Calculated properties

formula & symmetry & theory & V/N [Å^3/atom] \\
\hline
BaAuCu & P$\bar{6}$m2, hexagonal & vdW-DF2 & 29.6 \\
ordered AlP$_{0.25}$As$_{0.25}$Sb$_{0.5}$ & R3m, rhombohedral & DFT (LDA) & 24.6 \\